compound  symmetry  system  theory  remark  result  measured
Mg2CdZn2Se5  C2  temperature: 300  Boltzmann equation in r2SCAN  -  mean lattice thermal conductivity at 300 K by the Boltzmann equation in r2SCAN 6.89 W/(m K); lattice thermal conductivity in its worst direction at 300 K by the Boltzmann equation in r2SCAN 6.68 W/(m K); ratio of the best direction's lattice thermal conductivity to the worst's at 300 K by the Boltzmann equation in r2SCAN 1.07; mean width of the phonons, as a share of their frequency, at 300 K by the Boltzmann equation in r2SCAN 0.97 %; share of the lattice thermal conductivity that is tunnelling between modes at 300 K by the Boltzmann equation in r2SCAN 1.40 %  -
CdGaSbTe  R3m, no. 160  temperature: 300, grain: 50  Boltzmann equation in r2SCAN+rVV10  -  mean lattice thermal conductivity at 300 K by the Boltzmann equation in r2SCAN 6.97 W/(m K); lattice thermal conductivity in its worst direction at 300 K by the Boltzmann equation in r2SCAN 6.02 W/(m K); ratio of the best direction's lattice thermal conductivity to the worst's at 300 K by the Boltzmann equation in r2SCAN 1.24; mean width of the phonons, as a share of their frequency, at 300 K by the Boltzmann equation in r2SCAN 1.27 %; share of the lattice thermal conductivity that is tunnelling between modes at 300 K by the Boltzmann equation in r2SCAN 0.66 %; mean lattice thermal conductivity in r2SCAN with dispersion forces at 300 K in grains of 50 nm 3.1 W/(m K)  -
Ca5MnO6  C2/m  temperature: 300  Boltzmann equation in r2SCAN  without scattering by spins  mean lattice thermal conductivity at 300 K by the Boltzmann equation in r2SCAN 4.77 W/(m K); lattice thermal conductivity in r2SCAN at 300 K in the worst direction 4.68 W/(m K); ratio of the best direction's lattice thermal conductivity to the worst's at 300 K by the Boltzmann equation in r2SCAN 1.04  -
zinc-blende GaP  F-43m, no. 216  temperature: 300, grain: 1  Boltzmann equation in r2SCAN  -  mean lattice thermal conductivity at 300 K by the Boltzmann equation in r2SCAN 101.93 W/(m K); lattice thermal conductivity in its worst direction at 300 K by the Boltzmann equation in r2SCAN 101.93 W/(m K); ratio of the best direction's lattice thermal conductivity to the worst's at 300 K by the Boltzmann equation in r2SCAN 1.00; mean width of the phonons, as a share of their frequency, at 300 K by the Boltzmann equation in r2SCAN 0.59 %; share of the lattice thermal conductivity that is tunnelling between modes at 300 K by the Boltzmann equation in r2SCAN 0.40 %; mean lattice thermal conductivity in grains of 1 nm at 300 K by the Boltzmann equation in r2SCAN 0.770 W/(m K)  thermal conductivity = 75.2 W/(m K) (300 K)
Zn5TeSe4  I-4  temperature: 300  Boltzmann equation in r2SCAN+rVV10  -  mean lattice thermal conductivity at 300 K by the Boltzmann equation in r2SCAN 13.20 W/(m K); lattice thermal conductivity in its worst direction at 300 K by the Boltzmann equation in r2SCAN 13.04 W/(m K); ratio of the best direction's lattice thermal conductivity to the worst's at 300 K by the Boltzmann equation in r2SCAN 1.02; mean width of the phonons, as a share of their frequency, in r2SCAN with dispersion forces at 300 K 1.0 %; share of the lattice thermal conductivity that is tunnelling between modes at 300 K by the Boltzmann equation in r2SCAN 1.39 %  -
AlGeTe3  R-3, no. 148  temperature: 300  Boltzmann equation in r2SCAN+rVV10  -  mean lattice thermal conductivity at 300 K by the Boltzmann equation in r2SCAN 3.84 W/(m K); lattice thermal conductivity in its worst direction at 300 K by the Boltzmann equation in r2SCAN 1.14 W/(m K); ratio of the best direction's lattice thermal conductivity to the worst's at 300 K by the Boltzmann equation in r2SCAN 4.56; mean width of the phonons, as a share of their frequency, in r2SCAN with dispersion forces at 300 K 2.2 %; share of the lattice thermal conductivity that is tunnelling between modes in r2SCAN with dispersion forces at 300 K 3.17 %  -
α-Bi2Te3  -  temperature: 300, grain: 20  Boltzmann equation in r2SCAN+rVV10  -  mean lattice thermal conductivity at 300 K by the Boltzmann equation in r2SCAN 1.72 W/(m K); lattice thermal conductivity in its worst direction at 300 K by the Boltzmann equation in r2SCAN 0.75 W/(m K); ratio of the best direction's lattice thermal conductivity to the worst's at 300 K by the Boltzmann equation in r2SCAN 2.93; mean width of the phonons, as a share of their frequency, at 300 K by the Boltzmann equation in r2SCAN 2.10 %; share of the lattice thermal conductivity that is tunnelling between modes at 300 K by the Boltzmann equation in r2SCAN 5.02 %; mean lattice thermal conductivity in r2SCAN at 300 K in grains of 20 nm 0.836 W/(m K)  thermal conductivity = 3 W/(m K) (tetradymite, 300 K)
Cd3SeS2  Cmc21  temperature: 300  Boltzmann equation in r2SCAN+rVV10  -  mean lattice thermal conductivity at 300 K by the Boltzmann equation in r2SCAN 5.62 W/(m K); lattice thermal conductivity in its worst direction at 300 K by the Boltzmann equation in r2SCAN 5.23 W/(m K); ratio of the best direction's lattice thermal conductivity to the worst's at 300 K by the Boltzmann equation in r2SCAN 1.18; mean width of the phonons, as a share of their frequency, at 300 K by the Boltzmann equation in r2SCAN 1.75 %; share of the lattice thermal conductivity that is tunnelling between modes at 300 K by the Boltzmann equation in r2SCAN 2.28 %  -
Sc3AsTe3  P21/m  temperature: 300  Boltzmann equation in r2SCAN  without scattering by electrons  mean lattice thermal conductivity at 300 K by the Boltzmann equation in r2SCAN 3.41 W/(m K); lattice thermal conductivity in r2SCAN at 300 K in the worst direction 2.09 W/(m K); ratio of the lattice thermal conductivity in r2SCAN at 300 K in the best direction to that in the worst 2.44  -
Ga2AlN3  Cmc21  temperature: 300, grain: 20  Boltzmann equation in r2SCAN  -  mean lattice thermal conductivity at 300 K by the Boltzmann equation in r2SCAN 118.71 W/(m K); lattice thermal conductivity in its worst direction at 300 K by the Boltzmann equation in r2SCAN 111.88 W/(m K); ratio of the best direction's lattice thermal conductivity to the worst's at 300 K by the Boltzmann equation in r2SCAN 1.11; mean width of the phonons, as a share of their frequency, at 300 K by the Boltzmann equation in r2SCAN 0.33 %; share of the lattice thermal conductivity that is tunnelling between modes at 300 K by the Boltzmann equation in r2SCAN 0.10 %; mean lattice thermal conductivity in r2SCAN at 300 K in grains of 20 nm 9.89 W/(m K)  -
MgZn2S3  Imm2, no. 44  temperature: 300  Boltzmann equation in r2SCAN+rVV10  -  mean lattice thermal conductivity at 300 K by the Boltzmann equation in r2SCAN 17.92 W/(m K); lattice thermal conductivity in r2SCAN with dispersion forces at 300 K in the worst direction 16.74 W/(m K); ratio of the best direction's lattice thermal conductivity to the worst's at 300 K by the Boltzmann equation in r2SCAN 1.17; mean width of the phonons, as a share of their frequency, at 300 K by the Boltzmann equation in r2SCAN 1.38 %; share of the lattice thermal conductivity that is tunnelling between modes at 300 K by the Boltzmann equation in r2SCAN 0.74 %  -
Cu2ZnSiSe2S2  Pc, no. 7  temperature: 300  Boltzmann equation in r2SCAN  -  mean lattice thermal conductivity at 300 K by the Boltzmann equation in r2SCAN 4.33 W/(m K); lattice thermal conductivity in its worst direction at 300 K by the Boltzmann equation in r2SCAN 4.15 W/(m K); ratio of the best direction's lattice thermal conductivity to the worst's at 300 K by the Boltzmann equation in r2SCAN 1.09; mean width of the phonons, as a share of their frequency, at 300 K by the Boltzmann equation in r2SCAN 2.81 %; share of the lattice thermal conductivity that is tunnelling between modes at 300 K by the Boltzmann equation in r2SCAN 2.90 %  -